With r2SCAN, we obtain for Cu incorporated on the Ti sublattice (15-fold site) in Ti5Si3 in No. 193 (1 out of 20) a substitution energy of 2.04 eV.

Calculations on Cd substituting for Zn (site 2 of 3) in Hg5Zn3Te8 in P1 (1 in 6) with PET-MAD-S 1.6 (machine-learned potential) yield a substitution energy of -0.03 eV.

With SevenNet-0 (machine-learned potential), we obtain for Mg incorporated on the Li sublattice in LiSb3O8 in No. 14 (1 out of 4) a substitution energy of -2.03 eV.

With SevenNet-l3i5 (machine-learned potential), we obtain for Ag substituting for Mn in MnAl12 in Im-3 (1 in 4) a substitution energy of 2.05 eV.

Calculations on Nb substituting for Ta in Ta4CuTe4Se4 in I-4m2 (1 in 8) with HSE06 yield a substitution energy of -0.24 eV.

With r2SCAN, we obtain for Cu incorporated on the Fe sublattice in Nb2Fe3Co in No. 194 (1 out of 18) a substitution energy of 0.45 eV.

Calculations on Rh incorporated on the W sublattice in δ-WN (1 out of 18) with PBEsol yield a substitution energy of 0.05 eV.

Calculations on In substituting for Al in La3Al2O7 in I4/mmm (1 in 8) with r2SCAN+rVV10 yield a substitution energy of 5.31 eV.

With r2SCAN+rVV10+SOC, we obtain for vanadium incorporated on the Mo sublattice in NbMo2Si6 in No. 21 (1 out of 8) (remark: doubtful: it includes the strain energy of another functional's geometry) a substitution energy of -0.05 eV.

Calculations on Mo incorporated on the W sublattice in trirutile WV2O6 (1 out of 4) with HSE06 (remark: doubtful: it includes the strain energy of another functional's geometry) yield a substitution energy of 2.06 eV.

Calculations on Ga incorporated on the Hg sublattice (next to 3 S and 1 Te) in ordered Cd0.5Hg0.5S0.75Te0.25 in No. 6 (1 out of 8) with PBEsol+D3(BJ) (remark: doubtful: it includes the strain energy of another functional's geometry) yield a substitution energy of 0.07 eV.

With TM, we obtain for Pd incorporated on the As sublattice in Cu3AsS4 in No. 215 (1 out of 4) (remark: doubtful: it includes the strain energy of another functional's geometry) a substitution energy of 0.39 eV.

With PBEsol, we obtain for Sc incorporated on the Zr sublattice in ZrFe2 in No. 141 (1-in-8 doping, with -1.5% equibiaxial strain parallel to (001)) a substitution energy of -0.05 eV.

Calculations on Mn incorporated on the Y sublattice (17-fold site) in YSi3 in No. 139 (1 out of 8) with HSE06 yield a substitution energy of 2.72 eV.

With SG4, we obtain for Zr incorporated on the Ti sublattice in Ti4Co7Ge6 in No. 229 (1 out of 8) a substitution energy of -0.34 eV.

Calculations on Pd incorporated on the Ir sublattice in Y4RuIr in No. 15 (1 out of 4) with MS0 (remark: doubtful: it includes the strain energy of another functional's geometry) yield a substitution energy of -0.02 eV.

Calculations on Sn substituting for Ti (16-fold site) in Ti4Ni2O in Fd-3m (1 in 16) with HSE06 (remark: doubtful) yield a substitution energy of 1.33 eV.

Calculations on Sb incorporated on the As sublattice in SrRh6GeAs3 in No. 187 (1 out of 9) with HSE06 yield a substitution energy of 0.42 eV.

With rVV10, we obtain for Cr substituting for Ta in 1T-TaS2 in P-3m1 (1 in 9) a substitution energy of 0.96 eV.

Calculations on Fe incorporated on the Ni sublattice in YNiP in No. 194 (1 out of 12) with MACE-MPA-0 (machine-learned potential) yield a substitution energy of 0.99 eV.

Calculations on Y substituting for K in K2HfTaO6 in Fm-3m (1 in 8) with HSE06 yield a substitution energy of -9.28 eV.

With r2SCAN, we obtain for Hf incorporated on the Cu sublattice in 3R delafossite YCuO2 (1 out of 7) (remark: doubtful: two programs disagree under PBEsol) a substitution energy of -0.47 eV.

With PBEsol, we obtain for V substituting for W (site 2 of 3) in W7Mo5 in Cmmm (1 in 14) a substitution energy of -0.43 eV.

With r2SCAN, we obtain for Sn substituting for Hg in Cu2HgSiS4 in Pmn21 (1 in 4) a substitution energy of 0.21 eV.

Calculations on Ta incorporated on the Sb sublattice (5-fold site) in Sb2AsS2 in No. 12 (1 out of 12) with MACE-MPA-0 (machine-learned potential) (remark: doubtful: it includes the strain energy of another functional's geometry) yield a substitution energy of -1.02 eV.

With LDA, we obtain for Al incorporated on the Ga sublattice (next to 1 Ga and 3 Se) in ordered In0.25Ga0.75Se0.5S0.5 in No. 164 (1 out of 18) (remark: doubtful: it includes the strain energy of another functional's geometry) a substitution energy of -0.35 eV.

With SevenNet-0 (machine-learned potential), we obtain for F substituting for O (site 6 of 8) in HfSnGe2O8 in Pm (1 in 32) a substitution energy of -0.36 eV.

With r2SCAN, we obtain for Sb incorporated on the Cr sublattice in Cr2Ir in No. 227 (1 out of 16) a substitution energy of 2.33 eV.

Calculations on Ni incorporated on the Fe sublattice in H2FePO5 in No. 15 (1 out of 4) with optPBE-vdW (remark: not the ground state) yield a substitution energy of 1.37 eV.

Calculations on S incorporated on the O sublattice in ilmenite-type LiNbO3 in No. 148 (1 out of 24) with r2SCAN yield a substitution energy of 3.57 eV.

Calculations on C substituting for P (next to 2 Al and 2 B) in GaAl3B2P6 in C2 (1 in 18) with r2SCAN+rVV10 (remark: doubtful: the cell isn't fully relaxed) yield a substitution energy of 2.48 eV.

With GAM, we obtain for Ge incorporated on the As sublattice in ordered InP0.75As0.25 in No. 24 (1 out of 4) (remark: doubtful: it includes the strain energy of another functional's geometry) a substitution energy of 1.46 eV.